First-principles data

## step (CH₃)₂NNH₂* → CH₃N(CH₂)NH₂* + H* on COD-precovered Ru(0001) (1.3 COD/nm²), 1.59 nm² cell, cod: 1,5-cyclooctadiene
r2SCAN+rVV10//rev-vdW-DF2 results
remark: the same calculation in rev-vdW-DF2 missed its lab check on clean surfaces' barriers
forward activation barrier from the adsorbed reactant: 0.63 eV

## CH₃CH₂I* → C₂H₅* + I* on EtCp-precovered Ir(111) (1.9 EtCp/nm²), 1.61 nm² cell
r2SCAN+rVV10//rev-vdW-DF2 results
remark: the same calculation in rev-vdW-DF2 missed its lab check on clean surfaces' barriers; further bonds break past the saddle
forward activation barrier from the adsorbed reactant: 0.32 eV
activation energy of the reverse reaction from the separately adsorbed products: 1.77 eV

## dissociation of adsorbed HCO into adsorbed CH and O on the Hf/N-terminated HfN(100) surface
optB88-vdW//rev-vdW-DF2 results
remark: the same calculation in rev-vdW-DF2 missed its lab check
forward activation barrier from the adsorbed reactant: 1.35 eV

## dissociation of adsorbed CH₃NC(CH₃)NCH₂ into adsorbed CH₃NC(CH₃)N and CH₂ on Ni/Si-terminated NiSi(010) (lattice parameters b < a < c)
optB88-vdW//rev-vdW-DF2 results
remark: the same calculation in rev-vdW-DF2 missed its lab check
forward activation barrier from the adsorbed reactant: 1.31 eV
transition-state energy referenced to the vapour-phase reactant: -2.52 eV

## adsorbed AlH(CH₃)₂I → adsorbed AlH(CH₃)₂ + adsorbed I on θ-CuAl₂(101) with Al/Cu termination
r2SCAN+rVV10//rev-vdW-DF2 results
remark: the same calculation in rev-vdW-DF2 missed its lab check; a bond is so stretched that an adsorbate may be little more than its pieces; the barrier may be far too high, as the path may not begin at the reactant's lowest pose
forward activation barrier from the adsorbed reactant: 0.56 eV

## reaction Co(acac)3* → Co(CH3C(O)CHC(CH2)O)(acac)2* + H* on Co/Si-terminated CoSi(100) precovered with 2.6 CH3 per nm², 1.56 nm² cell, acac: acetylacetonate
rev-vdW-DF2 results
remark: this method missed its lab check on clean surfaces' barriers
forward activation barrier from the adsorbed reactant: 0.64 eV
coverage-induced shift of the transition-state energy from its clean-surface value, both relative to the gas phase: 0.24 eV

## reaction Al(N(CH3)2)3* → Al(N(CH3)2)2* + N(CH3)2* on Al/Ni-terminated NiAl(110) precovered with 12.2 Al per nm², 1.64 nm² cell
rev-vdW-DF2 results
remark: this method missed its lab check on clean surfaces' barriers
forward activation barrier from the adsorbed reactant: 0.60 eV
transition-state energy referenced to the vapour-phase reactant: -1.81 eV
coverage-induced shift of the transition-state energy from its clean-surface value, both relative to the gas phase: 0.07 eV

## surface reaction TaF₅_ad → TaF₄_ad + F_ad on Si-terminated TaSi₂(10-12) in the presence of 7.9 coadsorbed Cl per nm², 1.53 nm² cell
rev-vdW-DF2 results
remark: this method missed its lab check on clean surfaces' barriers; the surface itself rearranges; the layer rearranges into a lower form than its reference; counts from the reactant's rearranged layer; the top may be too high, as its layer is in a higher form than the reactant's; may include a further rebuilding of the surface
forward activation barrier from the adsorbed reactant: 1.79 eV

## the reaction Rh(hfac)(CO)2* → Rh(CO)2* + hfac* on Rh(111) precovered with 7.6 H per nm², 1.57 nm² cell, hfac: hexafluoroacetylacetonate
RPBE//rev-vdW-DF2 results
remark: the barrier may be too high, as the path starts above the reactants' lowest state
forward activation barrier from the adsorbed reactant: 0.64 eV
transition-state energy referenced to the vapour-phase reactant: 0.66 eV
coverage-induced shift of the transition-state energy from its clean-surface value, both relative to the gas phase: 0.18 eV

## the reaction SiHF* → SiH* + F* on Pt(111)
optB88-vdW//rev-vdW-DF2 results
remark: the same calculation in rev-vdW-DF2 missed its lab check; the saddle has no imaginary mode on a rigid slab
forward activation barrier from the adsorbed reactant: 1.81 eV

## TiSi₂(111) surface reaction SiH₄* → SiH₃* + H* (C54 structure, Si-terminated slab, 15.4 at./nm² of preadsorbed F), 1.36 nm² cell
RPBE//rev-vdW-DF2 results
remark: the surface itself rearranges; the layer rearranges into a lower form than its reference; the layer has a lower arrangement that the search missed; counts from the reactant's rearranged layer; may include a further rebuilding of the surface; the barrier may be too low, as DFT didn't follow the whole path; the reactant is unbound in this method, so this means little
forward activation barrier from the adsorbed reactant: 1.85 eV

## dissociation of CH₃NH* into CH₃N* and H* on the Si-terminated HfSi(210) surface (lattice parameters b < c < a)
optB88-vdW//rev-vdW-DF2 results
remark: the same calculation in rev-vdW-DF2 missed its lab check
forward activation barrier from the adsorbed reactant: 0.82 eV